First-principles data

Formula & System & Theory & Remark & Log10 of an upper bound on the rate constant in s⁻¹ (300 °C, in 100 Pa of N2) \\
\hline
the gas-phase reaction CH3C(CH3)NCCH → CH3CNCCH + CH3 & - & a collision-limit estimate on PBE0-D3(BJ) with Lindemann falloff & not checked against measurements & -16.0 \\
the gas-phase reaction Al(iPr-amd)I2 → Al(iPr-amd)I + I & iPr-amd: N,N'-diisopropylacetamidinate & a collision-limit estimate on PBE0-D3(BJ) with Lindemann falloff & not checked against measurements & -15.5 \\
gas-phase reaction WOF4 → WOF3 + F & - & a collision-limit estimate on ωB97M(2)//PBE0-D3(BJ) with Lindemann falloff & not checked against measurements & -30.4 \\
gas-phase reaction Nb((CH3)3CN)(N(CH3)2)3 → Nb(N(CH3)2)3 + (CH3)3CN & - & a collision-limit estimate on CCSD(T)//PBE0-D3(BJ) with Lindemann falloff & not checked against measurements; a species has a lower, rearranged form & -31.3 \\
the gas-phase reaction cyclo[C(CHCH2)CHCHCHCHCH] → cyclo[C(CCH2)CHCHCHCHCH] + H & - & a collision-limit estimate on r²SCAN-D4//PBE0-D3(BJ) with Lindemann falloff & not checked against measurements & -19.7 \\
gas-phase reaction WOBr → WBr + O & - & a collision-limit estimate on ωB97M-V//PBE0-D3(BJ) with Lindemann falloff & not checked against measurements & -54.2 \\
the gas-phase reaction Al(N(CH3)2)2(iPr-amd) → Al(N(CH3)2)(iPr-amd) + N(CH3)2 & iPr-amd: N,N'-diisopropylacetamidinate & a collision-limit estimate on PBE0-D3(BJ) with Lindemann falloff & not checked against measurements & -13.9 \\
gas-phase reaction CH3N(CH3)CHO → CH3N(CH2)CHO + H & - & a collision-limit estimate on PBE0-D3(BJ) with Lindemann falloff & not checked against measurements & -17.4 \\
the gas-phase reaction SiH3OCH(CH2N(CH3)2)(CH3) → SiH3OCH(CH2NCH3)(CH3) + CH3 & - & a collision-limit estimate on ωB97M(2)//PBE0-D3(BJ) with Lindemann falloff & not checked against measurements & -10.7 \\
gas-phase reaction HMe-amd → CH3NHC(CH3)N + CH3 & HMe-amd: N,N'-dimethylacetamidine & a collision-limit estimate on r²SCAN-D4//PBE0-D3(BJ) with Lindemann falloff & not checked against measurements & -7.6 \\
gas-phase reaction SiCl3OCH3 → SiCl3O + CH3 & - & a collision-limit estimate on PBE0-D3(BJ) with Lindemann falloff & not checked against measurements & -17.8 \\
gas-phase reaction CH3CH2CH2CH3 → CH3CH2CH2 + CH3 & - & a collision-limit estimate on r²SCAN-D4//PBE0-D3(BJ) with Lindemann falloff & not checked against measurements & -11.0 \\
gas-phase reaction MoO2Cl2 → MoOCl2 + O & - & a collision-limit estimate on PBE0-D3(BJ) with Lindemann falloff & not checked against measurements & -34.6 \\
the gas-phase reaction Hhfac → hfac + H & Hhfac: hexafluoroacetylacetone (enol), hfac: hexafluoroacetylacetonate & a collision-limit estimate on CCSD(T)//PBE0-D3(BJ) with Lindemann falloff & not checked against measurements & -20.4 \\
the gas-phase reaction BH2Br → BHBr + H & - & a collision-limit estimate on ωB97M(2)//PBE0-D3(BJ) with Lindemann falloff & not checked against measurements & -27.8 \\
gas-phase reaction CH3CH(CH3)CH2CH(CH3)CH3 → CH3CH(CH3)CH2CHCH3 + CH3 & - & a collision-limit estimate on ωB97M-V//PBE0-D3(BJ) with Lindemann falloff & not checked against measurements & -13.2 \\
gas-phase reaction Co(acac)2 → Co(CH3C(O)CHCO)(acac) + CH3 & acac: acetylacetonate & a collision-limit estimate on ωB97M(2)//PBE0-D3(BJ) with Lindemann falloff & not checked against measurements; a ground state's spin is unsure & -12.2 \\
gas-phase reaction Si3H8 → SiH3SiHSiH3 + H & - & a collision-limit estimate on PBE0-D3(BJ) with Lindemann falloff & not checked against measurements & -14.2 \\
gas-phase reaction CF2CO → CF2 + CO & - & a collision-limit estimate on r²SCAN-D4//PBE0-D3(BJ) with Lindemann falloff & not checked against measurements & 5.1 \\
the gas-phase reaction SiI(CH3)3 → Si(CH3)3 + I & - & a collision-limit estimate on CCSD(T)//PBE0-D3(BJ) with Lindemann falloff & not checked against measurements & -14.1 \\
gas-phase reaction Al(C2H5)2(dmap) → Al(C2H5)(dmap) + C2H5 & dmap: 1-dimethylamino-2-propoxide & a collision-limit estimate on PBE0-D3(BJ) with Lindemann falloff & not checked against measurements & -9.0 \\
gas-phase reaction SiCl3OH → SiCl3O + H & - & a collision-limit estimate on ωB97M(2)//PBE0-D3(BJ) with Lindemann falloff & not checked against measurements & -30.3 \\
gas-phase reaction AlH2(hfac) → AlH(hfac) + H & hfac: hexafluoroacetylacetonate & a collision-limit estimate on ωB97M-V//PBE0-D3(BJ) with Lindemann falloff & not checked against measurements & -8.2 \\
the gas-phase reaction ZnBr2 → ZnBr + Br & - & a collision-limit estimate on ωB97M(2)//PBE0-D3(BJ) with Lindemann falloff & not checked against measurements & -22.8 \\